Calculated properties

formula	space group	system	theory	remark	surface energy per unit area [J/m²]
Ag2Al(001) surface	C2/c, monoclinic	4.6 Å film	DFT-HSE06	doubtful: it includes the strain energy of another functional's geometry	0.8
Te3Tl2(010) surface	C2/c, monoclinic	9.7 Å film	SG4	doubtful: it includes the strain energy of another functional's geometry	0.2
As3GeInZn(010) surface	Cm, monoclinic	4.1 Å film	r2SCAN+D3(BJ)-ATM	-	0.6
FeTa5(101) surface	P4/mmm, tetragonal	12.1 Å film	EAM (force field)	-	2.6
Mg2ZnN2	I4/mmm	(100) surface, 7.8 Å film	DFT-PBEsol	-	1.7
S2Sb6Te7(100) surface	C2/m, monoclinic	8.3 Å film	HSE12	doubtful: it includes the strain energy of another functional's geometry	0.1
In3Se2	Fdd2	(100) surface, 9.1 Å film	HSEsol	doubtful: it includes the strain energy of another functional's geometry	0.3
Al4NiPt2(10-10) surface	R-3m, rhombohedral	3.6 Å film	vdW-DF3-opt2	doubtful: it includes the strain energy of another functional's geometry	1.8
AlB5N6(100) surface	C2, monoclinic	11.9 Å film	PBEsol+D3(BJ)	doubtful: it includes the strain energy of another functional's geometry	2.9
YRu2	P63/mmc	(10-10) surface, 13.5 Å film	DFT-HSE06	doubtful: it includes the strain energy of another functional's geometry	1.9
MoTi5(001) surface	P-1, triclinic	6.6 Å film	optPBE-vdW	doubtful: it includes the strain energy of another functional's geometry	1.9
CoFe2Ni(11-20) surface	R3m, rhombohedral	7.4 Å film	MACE-MPA-0 (machine-learned potential)	doubtful: the cells may differ in a second way, such as a distortion that only some of them made, so their differences needn't come from the stated change	2.4
IrSiTe(100) surface	P2_1/c, monoclinic	17.3 Å film	WC	doubtful: it includes the strain energy of another functional's geometry	0.9
Bi5InMg6(010) surface	P-1, triclinic	13.1 Å film	BEEF-vdW	doubtful: it includes the strain energy of another functional's geometry	0.4
Br4HgTi2(010) surface	C2/m, monoclinic	3.4 Å film	DFT-r2SCAN	-	0.3
Au3Mg8Sn2(010) surface	Cmmm, orthorhombic	13.7 Å film	r2SCAN+D3(BJ)	doubtful: it includes the strain energy of another functional's geometry	1.0